Crystal & System & Method & Remark & Result \\
\hline
bare NiSi(010), in the setting Pnma, whose b is the shortest axis & Cl atom (in Cl2Ge; bonded to Ge) of reacted GeCl4 (split into Cl3Ge (on Ni and Si) and Cl (on Si)), coverage 0.89 per nm² & RPBE ΔSCF on r2SCAN+rVV10 geometries & its lab check passed, but had no case like this; the thin slab distorts; the surface is metastable, as it has a lower form; other products may be lower; a charge-transfer final state, so the main line may lie higher & core-level Cl 2p3/2 binding energy (from the Fermi level, calibrated to one measured line) 198.76 eV \\
bare Ru(0001) & Cl atom (bonded to 3 Ru of the surface) of reacted BCl3 (split into BCl2 (on Ru) and Cl (on Ru)), coverage 0.99 per nm² & PBEsol ΔSCF on r2SCAN+rVV10 geometries & its lab check passed, but had no case like this; other products may be lower & core-level Cl 2p3/2 binding energy (from the Fermi level, calibrated to one measured line) 198.93 eV \\
bare (111)-oriented copper surface & Cl atom (bonded to Hf) of intact adsorbed HfCp2Cl2, adsorbed at an areal density of 1.14/nm² & r2SCAN ΔSCF on r2SCAN+rVV10 geometries & its lab check passed, but had no case like this; the hole is probably overscreened in this small cell; a charge-transfer final state, so the main line may lie higher & core-level Cl 2p3/2 binding energy (from the Fermi level, calibrated to one measured line) 199.07 eV \\
GaN(0001), with three Cl for every four top Ga atoms & surface Cl atom (bonded to Ga; level with the surface's top heavy atom; one of 3 alike) & PBEsol ΔSCF on r2SCAN+rVV10 geometries & its lab check passed, but had no case like this; the slab has an unscreened polarization field & core-level Cl 2p3/2 binding energy (from the vacuum level, calibrated to one measured line) 204.33 eV \\
β-Si3N4 (0001) with surface densities of 6.0 nm⁻² for NH2 and 6.0 nm⁻² for NH & Cl atom (in ClH2Si; bonded to Si) of the adsorbed product of the step N-H* + SiH2Cl2 → N-SiH2Cl* + HCl, adsorbed at an areal density of 0.67/nm² & HSE06 ΔSCF on r2SCAN+rVV10 geometries & its lab check passed, but had no case like this; the product may have lower forms & core-level Cl 2p3/2 binding energy (from the vacuum level of the adsorbate-free surface, calibrated to one measured line) 204.03 eV \\
α-cristobalite SiO2(101) surface with 4.9 single silanol groups per nm² & Cl atom (in Cl2HHfO2; bonded to Hf; one of 2 alike) of the adsorbed product of the step O-HfCl3* + H2O2 → O-HfCl2(OOH)* + HCl (earlier: HfCl4 binds at O-H and loses Cl as HCl), adsorbed at an areal density of 0.61/nm² & HSE06 ΔSCF on r2SCAN+rVV10 geometries & its lab check passed, but had no case like this; the product may have lower forms & core-level Cl 2p3/2 binding energy (from the vacuum level of the adsorbate-free surface, calibrated to one measured line) 204.85 eV \\
fluorinated wurtzite ZnO(10-10), with 11.9 F per nm² & Cl atom (in Cl3Hf; bonded to Hf, and to 2 Zn of the surface) of reacted HfCl4 (split into Cl3Hf (on F, O and Zn) and Cl (on Zn)), adsorbed at an areal density of 0.75/nm² & r2SCAN ΔSCF on r2SCAN+rVV10 geometries & its lab check passed, but had no case like this; the surface is metastable, as it has a lower form; other products may be lower & core-level Cl 2p3/2 binding energy (from the vacuum level of the adsorbate-free surface, calibrated to one measured line) 206.02 eV \\
bare a-Al2O3 surface & Cl atom (bonded to Al of the surface) of reacted TiCl4 (split into Cl3Ti (on Al and O) and Cl (on Al)), adsorbed at an areal density of 0.90/nm² & r2SCAN ΔSCF on r2SCAN+rVV10 geometries & its lab check passed, but had no case like this; one small patch, and a learned potential made the glass; other products may be lower & core-level Cl 2p3/2 binding energy (from the vacuum level of the adsorbate-free surface, calibrated to one measured line) 204.25 eV \\
bare amorphous InGaZnO4 & Cl atom (bonded to Cl, and to O of the surface) of intact adsorbed Cl2, coverage 0.86 per nm² & PBEsol ΔSCF on r2SCAN+rVV10 geometries & its lab check passed, but had no case like this; one small patch, and a learned potential made the glass; partly dissociated, with a bond stretched by over 18%; at best metastable, as a reacted form is lower; less sure, as electrons probably drifted into a level that the hole pulls down & core-level Cl 2p3/2 binding energy (from the vacuum level of the adsorbate-free surface, calibrated to one measured line) 206.11 eV \\
MIM structure with a monoclinic ZrO2(010) dielectric, TiN(001) electrodes and 5.5 × 10¹⁴ cm⁻² of excess O & added Cl atom (bonded to 1 Ti at 2.39 Å and 2 Zr at 2.47 to 2.70 Å; 2.1 Å into the monoclinic ZrO2(010) from the electrode's outer plane) at Cl on O's site (2.1 Å into the monoclinic ZrO2(010) from the electrode's outer plane) in a stack & PBEsol ΔSCF on r2SCAN geometries & atoms' shifts narrowly missed their lab check; one small model of the interface; the oxide's binding energies are probably too high & core-level Cl 2p3/2 binding energy (from the Fermi level, calibrated to one measured line) 199.24 eV \\
unpassivated silicon (100) in the p(2×2) tilted-dimer structure & Cl atom (bonded to Hf, and to Si of the surface; one of 2 alike) of intact adsorbed HfCl4, adsorbed at an areal density of 0.85/nm² & HSE06 ΔSCF on r2SCAN+rVV10 geometries & its lab check passed, but had no case like this; at best metastable, as a reacted form is lower & core-level Cl 2p3/2 binding energy (from the vacuum level of the adsorbate-free surface, calibrated to one measured line) 204.89 eV \\
bare (100) face of MgO & Cl atom (bonded to Si; one of 3 alike) of intact adsorbed Si2Cl6, adsorbed at an areal density of 0.71/nm² & r2SCAN ΔSCF on r2SCAN+rVV10 geometries & its lab check passed, but had no case like this; a bond of the surface opens & core-level Cl 2p3/2 binding energy (from the vacuum level of the adsorbate-free surface, calibrated to one measured line) 204.36 eV \\